## ordered Cd0.5Zn0.5S [P-4m2]
PBEsol results
computed bandgap energy: 1.21 eV